First-principles data

r²SCAN gives perovskite-type RbNbO3 [Amm2] a magnetic moment of 0.00 μB/atom. r²SCAN gives Y₆ZrN₆F₂ [R-3m, #166] a magnetic moment of 0.00 μB/atom.